First-principles data

RPBE predicts that L12 PdCu3(111) has an adsorption energy of H by RPBE of -0.171 eV.
RPBE predicts that Hf2Ta2Al3 (P6/mmm, No. 191) (remark: −0.77 eV and −1.05 eV on other faces) has an adsorption energy of H by RPBE of -0.98 eV.
RPBE predicts that stannite-type Cu2CdSnSe4(001) (remark: relaxed again to a volume 9% larger than its try's) has an adsorption energy of H by RPBE of 0.89 eV.